Computed values

| crystal | case | theory | remark | mean bulk-based ionization potential (IP) of the top and bottom surfaces [eV] |
|---|---|---|---|---|
| vacuum-separated HfO<sub>2</sub> (110) slab containing 3 cation planes and constructed from the cubic structure (space group Fm-3m) | bare, held to its symmetry | HSE06 on r²SCAN+rVV10 geometries | this method missed its lab check; keeps its phase only while its symmetry is held; the k-mesh can miss a band edge | 6.23 |